First-principles data

Ga2Na2SeTe3 (C2) by r2SCAN+D3(BJ)+SOC -> heat of formation -0.77 eV per atom
CdZnTe2 (Cm) by DFT-HSE06 -> heat of formation -0.60 eV per atom
VTiC (Cm) by LAK -> volume per atom 12.2 A^3/atom
ZnGeIn4O8 (R3m) by DFT-PBEsol -> modulus of rigidity (Hill average) 45.92 GPa, Young's modulus (Voigt–Reuss–Hill average) 123.8 GPa, elastic constant C11 225.8 GPa, elastic constant C12 118.5 GPa, elastic constant C13 100.1 GPa, elastic constant C33 159.8 GPa
Rb2CsAs (Fm-3m) by SG4 (remark: doubtful) -> low-frequency dielectric constant 24.6
Co2HfSi2 (I4/mmm), +3.6% shear strain between [100] and [001] by vdW-DF3-opt2 -> N(E) within ~0.2 eV of E_F 0.539 states/eV per atom, strain energy 6.196 meV/atom, shearing stress 4.193 GPa
In4Se3S (R3m), +1% biaxial strain in the (0001) plane by HSE06+D3(BJ) -> volume per atom 27.7 A^3/atom
GaCsS2-mC16 by r2SCAN+D3(BJ) (remark: doubtful: it includes the strain energy of another functional's geometry) -> heat of formation -1.31 eV per atom
Ca3Mg2Cu2As4 (P-3m1) by PET-OMat-S (machine-learned potential) -> modulus of rigidity (Hill average) 39.61 GPa, Young's modulus (Voigt–Reuss–Hill average) 96.32 GPa, elastic constant C11 125.9 GPa, elastic constant C12 37.56 GPa, elastic constant C13 27.03 GPa, elastic constant C33 85.00 GPa
AuRbO2 (C2/m) by SevenNet-l3i5+D3(BJ) (machine-learned potential) -> lowest zone-center optical phonon frequency (negative if imaginary) 58.17 1/cm
CaGe3S4 (Pm), -2.4% biaxial strain in the (010) plane by DFT (LDA) -> average of the two in-plane principal stresses (tension taken as positive) -2.249 GPa
Na2CsSbO4 (I-42m) by r2SCAN+D3(BJ) -> volume per atom 17.8 A^3/atom